First-principles data

PBEsol+DMFT at 600 K with a fixed double counting, paramagnetic predicts that rhombohedral MnCo3Si4 (R3) has a DMFT-calculated electronic gap of the paramagnet of 0.0 eV, a DMFT mass enhancement of 1.46, a Sommerfeld coefficient γ per formula unit from DMFT of 23.2 mJ/(mol K²), a largest DMFT instantaneous on-site magnetic moment (z component) of 1.84 μB and a largest long-lived local moment along one axis in paramagnetic DMFT of 0.48 μB.
DFT-PBEsol gives Heusler Co2FeGe a G of 78 GPa and a tensile modulus of 207 GPa.
DFT-HSE06 predicts that tetragonal Li2BeI4 (I-4) has a calculated smallest direct gap of 4.94 eV and a calculated band-gap energy (incl. SOC) of 4.58 eV.
r2SCAN+U predicts that monoclinic Bi2Mn2O7 (C2/m) has a net spin moment of 0.00 μB per atom.
DFT-r2SCAN gives La12Ni6Ga (Im-3) a calculated density of 6.62 g/cm^3, a formation energy ΔEcp relative to the most competing phases of -1 meV atom⁻¹, a cohesive energy Ec of 4.37 eV/atom and an electronic density of states at the Fermi level N(EF) of 0.96 per eV per atom.
DFT-HSE06 gives tetragonal Pb5ZrTi4O15 (P4) a calculated energy gap of 3.20 eV.
DFT-r2SCAN gives tetragonal Hf4TcZn3 (P4/mmm) a net spin moment of 0.00 μB per atom.
DFT-HSE06 gives CaB2C6 (P6/mmm) a calculated energy gap of 0.00 eV.
DFT-r2SCAN predicts that La2CuFeO6 (P21/c) has a G of 75 GPa and a tensile modulus of 194 GPa.
GW (G₀W₀@r2SCAN) predicts that orthorhombic K2C2O4 (Pbam) has a calculated energy gap of 6.68 eV.
r2SCAN+rVV10 gives the (11-1) surface of CdSnSbP (Cc) a surface energy per unit area of 0.68 J m-2.
r2SCAN+DMFT at 600 K gives Sc4TiN5 (I4/mmm) a proportion of states on the magnetic ions at the poorer edge of the DMFT band gap, defined as 0 if the gap is absent or set by a broad band of 0.00 %.
DFT-r2SCAN gives filled skutterudite CeRu4P12 a calculated density of 5.80 g/cm^3, a formation energy ΔEcp relative to the most competing phases of -16 meV atom⁻¹ and a cohesive energy Ec of 4.88 eV/atom.
DFT-r2SCAN predicts that HfMn3 (P3m1) has a G of 83 GPa and a tensile modulus of 187 GPa.
DFT-r2SCAN gives rhombohedral Mg3Si9B36C (R3m) an average volume per atom of 9.8 Å³ per atom.
r2SCAN+DMFT at 600 K with a fixed double counting predicts that orthorhombic ReCoBe (Imma) has a proportion of states on the magnetic ions at the poorer edge of the DMFT band gap, defined as 0 if the gap is absent or set by a broad band of 0.00 %.